r²SCAN+rVV10 gives the band of the umbrella of CH3 bonded to Si (3 modes per cell) at the reacting site before the step O-SiMe3* + InMe3 → O-InMe2* + SiMe4 (earlier: SiMe3(NMe2) binds at O-H and loses NMe2 as HNMe2) on hydroxylated (101) face of α-cristobalite SiO₂ with 4.9 OH nm⁻² present as single silanols (1.6 nm² surface cell) (remark: such values missed their lab check in r2SCAN+rVV10) an intensity-weighted mean harmonic frequency of 1272 1/cm and a harmonic frequency with H replaced by D of 1013 1/cm. r²SCAN+rVV10 gives a gain peak (mostly the umbrella of CH3 bonded to Al and Hf) in the infrared difference spectrum (after less before, reacting groups only, field normal to the surface, 20 cm-1 line width) of the step O-H* + AlMe3 → O-AlMe2* + CH4 on hydroxylated m-HfO₂(-111) (2.3 terminal OH and 2.3 μ-OH per nm²) (1.3 nm² surface cell) (remark: such values missed their lab check in r2SCAN+rVV10; the product may have lower forms) a harmonic vibrational frequency of 1260 1/cm.